Calculated properties

We ran r²SCAN on C3 Sc1 Ti3 [Pm-3m, #221] and found that its ρ_calc is 4.39 g cm⁻³, its atomization energy per atom is 6.44 eV per atom and its total density of states (TDOS) at EF is 0.59 per eV per atom.
When Be5 Cu5 Pd2 [P-3m1, #164] is calculated with r²SCAN, the formation energy per atom is -0.20 eV per atom.
When the (21-31) surface of BaSn3S4 [R3] is calculated with r²SCAN+rVV10, the surface energy is 0.43 J/m².
We ran HSE06 on Ba4 P4 Sn1 [P-43n, #218] and found that its calculated band gap is 1.70 eV.
When Mg6AgZn3 [P63mc] (compare: mixture) is calculated with LDA against the same mixture relaxed again, the formation energy with respect to competing phases (LDA) is 44 meV/atom.
We ran r²SCAN on ZrCuSiAs-type LaZnAsO and found that its ρ_calc is 6.44 g cm⁻³, its energy relative to competing phases is -130 meV/atom and its atomization energy per atom is 4.86 eV per atom.
We ran r²SCAN+U on Cs5 Ni1 O6 [P-1, #2] and found that its shear modulus μ is 10 GPa and its E is 26 GPa.
We ran r²SCAN on Rb2GaAlSn4 [I-42d] and found that its net spin moment is 0.00 μB/atom.
When Ga2 Ge1 Te1 [I-42d, #122] is calculated with r²SCAN+rVV10, the shear modulus μ is 34 GPa and the E is 84 GPa.
We ran r²SCAN, for the best-conducting or the mean polarisation on Ba15 O14 [Fmmm, #69] and found that its threshold energy for interband transitions to give ε″ = 1 (most conductive or averaged polarisation) is 4.79 eV and its lowest plasmon energy for the most conductive or the average polarisation is 1.27 eV.
When As1 Ga3 P2 [P63mc, #186] is calculated with r²SCAN, the shear modulus μ is 54 GPa and the E is 133 GPa.
We ran r²SCAN on Ca1 N5 O1 Ta3 [P1, #1] and found that its formation energy per atom is -1.61 eV per atom.
When Cu1 O7 Pt2 Sn1 [P-1, #2] is calculated with r²SCAN+U, the bulk modulus K is 177 GPa.
When Er1 Ga3 [Pm-3m, #221] is calculated with linear response in r²SCAN, the λep is 0.68.
We ran r²SCAN on AgNi4F12 [Pnnn] (remark: the magnetic order is undecided) and found that its net spin moment is 0.06 μB/atom.
When Cu1 P1 S1 [P31, #144] is calculated with TASK, the calculated direct–fundamental bandgap difference (TASK) is 0.15 eV.
When C2 Hf1 Zr2 [R-3m, #166] is calculated with r²SCAN, the cell volume per atom is 15.4 Å^3/atom.
When Ga2 Nb3 Ta3 [R32, #155] is calculated with r²SCAN, the bulk modulus K is 181 GPa.
When inverse trirutile Cr2WO6 [P42/mnm] is calculated with r²SCAN+U, the shear modulus μ is 115 GPa and the E is 296 GPa.
When Ba1 Bi5 Na3 Ni1 [P4/nmm, #129] is calculated with r²SCAN, the smallest principal plasma frequency ħω_p is 0.77 eV, the ratio of the two largest principal plasma energies (smaller/larger) is 1, the solar absorptivity of a planar surface is 34 %, the visible light transmission (VLT) at 10 nm film thickness is 67 %, the LSPR quality factor −ε′/ε″ (λ = 633 nm) is 2.41 and the spectral reflectance at 633 nm is 66 %.
We ran r²SCAN on In4 S3 [P42/m, #84] and found that its formation energy per atom is -0.55 eV per atom.
We ran r²SCAN on the (221) surface of TiNiPt2 [P4/mmm] (no spin) and found that its E_vac − EF is 4.64 eV.
We ran r²SCAN+rVV10 on aluminium monoselenide [P63/mmc, #194] and found that its formation energy per atom is -0.82 eV per atom.
We ran r²SCAN on Ag1 Al1 Zn2 [R-3m, #166] and found that its shear modulus μ is 38 GPa and its E is 101 GPa.
We ran r²SCAN on Sc2Zr3Sn3B [P63/mcm] (remark: the magnetic order is undecided) and found that its largest local moment is 0.27 μ_B, its saturation magnetisation μ_0M_s is 0.00 T, its abs((N_↑ − N_↓)/(N_↑ + N_↓)) at EF is 0.00 % and its magnetic energy difference ΔE = E_other − EFM (lowest-energy other order) is -4 meV per magnetic atom.
When Al1 As1 Be1 Po1 [Pmm2, #25] (temperature: 300) is calculated with Boltzmann equation in PET-MAD, on a structure that the potential relaxed and DFT didn't, the relative weight of the Wigner coherence term in κ_lat at 300 K (BTE with an ML interatomic potential) is 0.00 %, the relative weight of the four-phonon channel in the scattering of phonons that carry heat, from MLIP-based Boltzmann transport at 300 K is 9.0 %, the MLIP-BTE mean free path Λ50 at 50% thermal conductivity accumulation at 300 K is 248.1 nm, the lattice thermal conductivity along the a axis at 300 K from the Boltzmann transport equation with a machine learning interatomic potential is 52.27 W/(m·K), the BTE-calculated LTC along the b axis at 300 K using a machine-learning force field (MLFF) is 41.22 W/(m·K) and the lattice thermal conductivity along [001] at 300 K obtained by solving the BTE with MLIP force constants is 32.54 W/(m·K).
When Pb4HfS6 [R-3c] is calculated with HSE06, the calculated Eg (direct) is 1.58 eV.
We ran r²SCAN on P8 Ru1 Th1 [P-31c, #163] and found that its net spin moment is 0.00 μB/atom.
We ran r²SCAN on Be1 O12 W6 [R3, #146] (temperature: 300) and found that its phonon thermal conductivity along the c axis at 300 K from r2SCAN Boltzmann transport calculations is 19.46 W/(m·K).
When 2H-aluminum monophosphide is calculated with r²SCAN, the shear modulus μ is 50 GPa and the E is 127 GPa.
When Ag1 Na1 O8 Sc2 Zn4 [R-3m, #166] (temperature: 300) is calculated with r²SCAN, the phonon thermal conductivity along the c axis at 300 K from r2SCAN Boltzmann transport calculations is 3.76 W/(m·K).
When Be1 La3 S7 Ti1 [P63, #173] is calculated with r²SCANh (remark: the magnetic order is undecided), the largest local moment is 0.62 μ_B and the saturation magnetisation μ_0M_s is 0.00 T.